formula	symmetry	theory	atomic volume [Å3/atom]
monoclinic Ru2WO7	P2_1/c	r2SCAN+rVV10	11.1
orthorhombic Hg5GaP2O	Pca2_1	r2SCAN+rVV10	21.5